Calculated properties

1. intermetallic CsCd2 [I4/mmm]: r2SCAN ΔEf -0.04 eV atom⁻¹
2. intermetallic YScPt2 [Pbcm]: r2SCAN ΔEf -1.31 eV atom⁻¹
3. lithium titanium sulfide LiTi2S4 [P-3m1]: r2SCAN ΔEf -1.58 eV atom⁻¹
4. K2FeIO6 [R-3m]: r²SCAN+U ΔEf -1.25 eV atom⁻¹
5. Gd4B3C4 [P2/m]: r2SCAN ΔEf -0.52 eV atom⁻¹
6. Li3NdMg2Pt3 [Amm2]: r2SCAN ΔEf -0.69 eV atom⁻¹
7. B19 MoIr [Pmma]: r2SCAN ΔEf -0.34 eV atom⁻¹
8. copper vanadium selenide CuVSe2 [I-42d]: r2SCAN ΔEf -0.59 eV atom⁻¹
9. Na8La2O4(O2)3 [R3m]: r2SCAN ΔEf -1.83 eV atom⁻¹
10. intermetallic Sc2Ti3Co9Al5 [R3m]: PBE ΔEf -0.54 eV atom⁻¹
11. thallium calcium oxide Tl4Ca3O9 [C2/m]: HSE06 ΔEf -1.49 eV atom⁻¹
12. titanium vanadium silicide Ti3V2Si3 [P63/mcm]: PBE ΔEf -0.76 eV atom⁻¹